Compound & System & Method & Remark & Isotropic ¹¹⁵In hyperfine coupling [MHz] & Principal ¹¹⁵In hyperfine value (smallest in size) [MHz] & Principal ¹¹⁵In hyperfine value (middle in size) [MHz] & Principal ¹¹⁵In hyperfine value (largest in size) [MHz] \\
\hline
underdense amorphous InGaZnO$_{4}$ of density 5.24 g/cm³ & In atom (neighbours O at 2.09, 2.09, 2.15, 2.15 and 2.25 Å; nearest metal Ga at 2.88 Å; 4.61 Å from the defect) at an O vacancy holding one H (charge 0; as H on metal; the missing O was bonded to 2 In and 2 Zn; nearest metals Zn at 1.8 Å, Zn at 2.0 Å, Ga at 3.3 Å, In at 3.3 Å and In at 3.4 Å) & r2SCAN meta-GGA & not checked against measurements; a learned potential made the glass; it may ionize in a larger cell; this method's Ga and In couplings were 30 to 70% too small in two measured radicals; the isotropic part lacks core polarization; this form is never the stable one in HSE06 & 121 & 117 & 118 & 127 \\